First-principles data

TaMo3Se7Te in Cm
functional: HSE12s
density of states within about 0.4 eV of the Fermi energy: 0.282 states/eV per atom

NbSi2Zr2 in P4/mbm, neutral H at an interstitial site, simulation box of 30 atoms
functional: r2SCAN
density of states within about 0.4 eV of the Fermi energy: 0.398 states/eV per atom

Au4NiZn3 in P4/mmm
functional: WC
density of states within about 0.4 eV of the Fermi energy: 0.453 states/eV per atom

Bi2Ge3S6 in Cm, Cl incorporated on the S sublattice (site 3 of 6), 1/18 substitution
functional: GAM
density of states within about 0.4 eV of the Fermi energy: 0.212 states/eV per atom

FeCo2PdNi4 in Pmmm
functional: r2SCAN
density of states within about 0.4 eV of the Fermi energy: 0.784 states/eV per atom
spin polarization around the Fermi energy: -65.95 %
maximum local spin moment: 2.954 μ_B

BaAu8Cu4 in C2/m, neutral Au vacancy (14-fold site), 26-atom cell
functional: r²SCAN-L
density of states within about 0.4 eV of the Fermi energy: 0.261 states/eV per atom

Ge7Sn in C2/m, neutral Ge-on-Sn antisite, simulation box of 32 atoms
functional: HSE06
density of states within about 0.4 eV of the Fermi energy: 0.021 states/eV per atom

Pt4Cu5Ge in P-1
functional: optB88-vdW
density of states within about 0.4 eV of the Fermi energy: 0.334 states/eV per atom

In6As5Sb in P-1, neutral In vacancy (next to 6 As), 24-atom cell
functional: HSE06
density of states within about 0.4 eV of the Fermi energy: 0.467 states/eV per atom

S8Ta2VW in Pmm2, Cl incorporated on the S sublattice (next to 1 Ta and 2 V), 1/16 substitution
functional: r²SCAN+D3(BJ)
density of states within about 0.4 eV of the Fermi energy: 0.348 states/eV per atom
spin polarization around the Fermi energy: -29.92 %
net magnetic moment of the simulation cell (spin only): 3.07 μ_B
maximum local spin moment: 1.153 μ_B

Ir6ScSi4 in P-6m2
functional: vdW-DF-C09
density of states within about 0.4 eV of the Fermi energy: 0.354 states/eV per atom

Al4CuNi2Pt in Pmmm, Mn incorporated on the Ni sublattice (site 2 of 2), 1/8 substitution
functional: HSE12s
density of states within about 0.4 eV of the Fermi energy: 0.231 states/eV per atom

AlGa4Pd in I4/mcm, In incorporated on the Pd sublattice, 1/4 substitution
functional: r2SCAN
remark: doubtful
density of states within about 0.4 eV of the Fermi energy: 0.270 states/eV per atom

IrLa3Ni2Sn3 in P31m
functional: PBEsol
density of states within about 0.4 eV of the Fermi energy: 0.513 states/eV per atom

CuGa2MnRh2Ti2 in P-4m2
functional: r²SCAN+rVV10
density of states within about 0.4 eV of the Fermi energy: 0.358 states/eV per atom

PtTe in R-3m, Cr substituting for Pt, 1 in 14
functional: rVV10
density of states within about 0.4 eV of the Fermi energy: 0.549 states/eV per atom
spin polarization around the Fermi energy: 3.64 %
net magnetic moment of the simulation cell (spin only): 2.597 μ_B
maximum local spin moment: 2.755 μ_B

Nb10Si7 in P-31m, Ga substituting for Si (6-fold site), 1 in 14
functional: PBEsol
density of states within about 0.4 eV of the Fermi energy: 0.504 states/eV per atom

LaRhSi2 in P21/m, neutral La vacancy, 32-atom cell
functional: rev-vdW-DF2
density of states within about 0.4 eV of the Fermi energy: 0.491 states/eV per atom

Nb6Si3S3TeSe2 in P31m
functional: LDA
density of states within about 0.4 eV of the Fermi energy: 0.439 states/eV per atom

AgPd12Sn3 in P4/mmm, In incorporated on the Sn sublattice (site 1 of 2), 1/6 substitution
functional: r2SCAN
density of states within about 0.4 eV of the Fermi energy: 0.678 states/eV per atom

VRh in P4/mmm, Hf substituting for V, 1 in 16
functional: r2SCAN
density of states within about 0.4 eV of the Fermi energy: 0.990 states/eV per atom

Cu2Ga7Y3 in R-3m, neutral Ga vacancy (6-fold site), simulation box of 48 atoms
functional: r²SCAN+SOC
density of states within about 0.4 eV of the Fermi energy: 0.365 states/eV per atom

Ge4Si9Sn in R3m, neutral Ge-on-Si antisite (site 8 of 9), simulation box of 42 atoms
functional: LDA
density of states within about 0.4 eV of the Fermi energy: 0.085 states/eV per atom

CCrNNb in R3m
functional: PBEsol
density of states within about 0.4 eV of the Fermi energy: 0.506 states/eV per atom
spin polarization around the Fermi energy: 26.74 %
maximum local spin moment: 1.737 μ_B